{"formula": "diffusion of chlorine atoms along the Σ9 coincidence-site-lattice symmetric tilt boundary (221)[1-10] in fcc iridium", "xc": "PBEsol", "remark": "the same calculation in r2SCAN missed its lab check", "segregation energy from its most stable site in bulk Ir (negative if bound) [eV]": -1.80}